Computed values

Crystal; Case; Method; Remark; Result
clean TiN(100) surface; "reaction [C11H19O2]* + Mo(CO)6 → [C11H19O2]Mo(CO)5* + CO at a full inhibitor layer of 2,2,6,6-tetramethyl-3,5-heptanedione (enol) (bound by Hthd → C11H19O2* + ½ H2; 1.7 per nm²), 1.78 nm² cell, gas at 10 Pa"; transition-state theory on r2SCAN+rVV10; "not checked against measurements; from a constrained structure, not a true saddle; its electronic state is in doubt; with estimated vibrations"; "log10(A / s⁻¹) for the reaction from the adsorbed state at 250 °C 10.6; log10(k/s⁻¹) from the adsorbed state at 250 °C -9.7"
clean Cu(111) surface; "reaction Ru(tmm)(CO)3 → Ru(tmm)(CO)2* + CO* (Ru(tmm)(CO)3 = tricarbonyl(trimethylenemethane)ruthenium) at a full inhibitor layer of octylphosphonic acid (bound by OctPO3H2 → PC8H18O3* + ½ H2; 5.4 per nm²), 1.48 nm² cell, gas at 10 Pa"; transition-state theory on r2SCAN+rVV10; "not checked against measurements; a surface atom is drawn up, over an unknown barrier; from a constrained structure, not a true saddle; the final products' energy is unknown; the inhibitors move aside, over an unknown barrier; with estimated vibrations"; "log10(r_net / s⁻¹) per site at 150 °C, competing reactions neglected -75.5; log10(r_net / s⁻¹) per site at 250 °C, competing reactions neglected -61.3; log10(r_net / s⁻¹) per site at 350 °C, competing reactions neglected -51.6"
clean Mo(110) surface; "MoF6 adsorbed on a full inhibitor layer of 3-hexyne (bound by hexyne → C6H9* + ½ H2; 3.3 per nm²), 1.54 nm² cell"; r2SCAN+rVV10; "it binds more strongly between the inhibitors; the adsorbed precursor is ionized, so this holds only at about one per cell"; "nearest-neighbor distance from the molecule's F to inhibitor H 2.32 Å; vertical distance of the precursor's Mo above the undisturbed layer's highest heavy atom 2.1 Å; sum of the Bader net atomic charges over the adsorbed molecule -0.78 e"
OH-terminated amorphous HfO₂ (6.7 OH nm⁻²); "reaction O-H* + HfCl4 → O-HfCl3* + HCl at a full inhibitor layer of trichloro(propyl)silane (bound by Si(nPr)Cl3 + H* → SiC3H7Cl2* + HCl; 2.5 per nm²), less one molecule per cell,, 1.19 nm² cell, gas at 10 Pa"; transition-state theory on optB88-vdW//r2SCAN+rVV10; "not checked against measurements; one patch of a glass that a learned potential made; with estimated vibrations"; "kB T² d ln k/dT for the reaction from the adsorbed state at 250 °C 0.87 eV; log10(k/s⁻¹) from the adsorbed state at 250 °C 4.7; decadic logarithm of the reverse reaction rate constant, k in s⁻¹, at 250 °C 8.2; EA (Arrhenius) for volatile product desorption at 250 °C 0.24 eV; lg(k_des/s⁻¹) for gaseous product desorption, T = 250 °C 11.9; log10 γ (γ = reaction probability per collision) at 250 °C 0.0"
clean Ru(0001) surface; "bis(cyclopentadienyl)nickel adsorbed on a full inhibitor layer of aniline (bound by aniline → C6H6N* + ½ H2; 1.9 per nm²), less one molecule per cell,, 1.57 nm² cell, gas at 10 Pa"; transition-state theory on rev-vdW-DF2//r2SCAN+rVV10; "not checked against measurements; with estimated vibrations"; log10 θeq of the intact molecule at 250 °C, neglecting reactions 0.0
disordered RuO₂ layer on Ru(0001), with 3.8 OH per nm² (a model of ruthenium's native oxide); "reaction O-H* + Ru(tmm)(CO)3 → O-Ru(CO)3(tmm·H)* (Ru(tmm)(CO)3 = tricarbonyl(trimethylenemethane)ruthenium) at a full inhibitor layer of acetylacetone (enol) (bound by Hacac + OH* → C5H7O2* + H2O; 2.5 per nm²), 1.57 nm² cell, gas at 10 Pa"; transition-state theory on optB88-vdW//r2SCAN+rVV10; "not checked against measurements; its electronic state is in doubt; one patch of a glass that a learned potential made; with estimated vibrations"; log10(k/s⁻¹) from the adsorbed state at 250 °C -6.6
clean a-Al₂O₃ surface; "reaction [C6H6N]* + HfCl4 → Cl* + [C6H6N]HfCl3 at a full inhibitor layer of aniline (bound by aniline → C6H6N* + H*; 2.7 per nm²), 1.11 nm² cell"; r2SCAN+rVV10; "not checked against measurements; from a constrained structure, not a true saddle; one patch of a glass that a learned potential made; the products lie above the transition state"; apparent barrier (transition state vs. separated reactants) -0.58 eV
amorphous MoO₃ with an OH density of 4.1 nm⁻², as a model of native Mo oxide; "reaction [C2H3O2]* + MoO2Cl2 → Cl* + [C2H3O2]MoO2Cl* at a full inhibitor layer of acetic acid (bound by AcOH + OH* → C2H3O2* + H2O; 4.1 per nm²), less one molecule per cell,, 1.46 nm² cell"; HSE06-D3(BJ)//r2SCAN+rVV10; "not checked against measurements; a structure isn't fully relaxed; from a constrained structure, not a true saddle; one patch of a glass that a learned potential made; the reference layer relaxed to a lower form"; "apparent barrier (transition state vs. separated reactants) -0.34 eV; ETS − EIS, with the adsorbed state as initial state (IS) 0.34 eV"